DFT results

## am-InGaZnO4, O atom (bonded to 1 In, 1 Ga and 1 Zn; 3.85 Å from the defect) at interstitial H (charge -1; as a hydroxyl; nearest metals Zn at 2.3 Å, In at 2.4 Å, Zn at 2.4 Å, Zn at 2.5 Å and Zn at 2.8 Å)
r²SCAN results
remark: such values missed their lab check; a learned potential made the glass; it may ionize in a larger cell; metals trap two of the electrons, and in HSE06 such forms are almost never as stable as charge +1; includes a lasting rearrangement of the glass
¹⁷O C_Q: 4.90 MHz
η (EFG): 0.49